Calculated properties

MgCd2F6 (space group P-31m)
functional: PET-MAD-S 1.6+D3(BJ) (machine-learned potential)
modulus of rigidity (Hill average): 31.82 GPa
VRH Young's modulus: 85.50 GPa
C11: 149.8 GPa
C12: 85.76 GPa
C13: 76.23 GPa
C33: 89.26 GPa

Hf3Ni2Ga (space group #123)
functional: PET-OMat-S (machine-learned potential)
modulus of rigidity (Hill average): 37.00 GPa
VRH Young's modulus: 101.2 GPa
C11: 166.6 GPa
C12: 112.3 GPa
C13: 103.4 GPa
C33: 171.8 GPa

TiMnRhSi (space group #216)
functional: optB88-vdW
modulus of rigidity (Hill average): 107.0 GPa
VRH Young's modulus: 276.4 GPa
C11: 379.9 GPa
C12: 141.0 GPa
C44: 99.52 GPa

Ta3Cu2Al3 (space group P3m1)
functional: PET-OMat-S (machine-learned potential)
modulus of rigidity (Hill average): 47.26 GPa
VRH Young's modulus: 125.3 GPa
C11: 193.7 GPa
C12: 119.4 GPa
C13: 49.25 GPa
C33: 255.0 GPa